Calculated properties

PBEsol ΔSCF on r2SCAN+rVV10 geometries run on bare amorphous InGaZnO4, C atom (bonded to 3 H and N; C-N 1.47 Å) of intact adsorbed Sn(NMe2)4, coverage 0.86 per nm² (remark: not checked against measurements; one small patch, and a learned potential made the glass) finished: carbon 1s binding energy minus that of carbon bonded to 3 hydrogen atoms and one nitrogen atom in gaseous Sn(NMe2)4 = 0.59 eV
r2SCAN+rVV10 run on amorphous SiO2 of ordinary density, built by bond switching, one He atom, at one cell's lowest site, centred 3.07 Å from the nearest atom of the undisturbed glass, closest contact He to O 3.08 Å, at rest (remark: the glass is a bond-switching model) finished: Bader topological charge of He = -0.01 e, displacement of the most displaced atom of the amorphous host = 0.02 angstrom, glass strain energy = 0.00 eV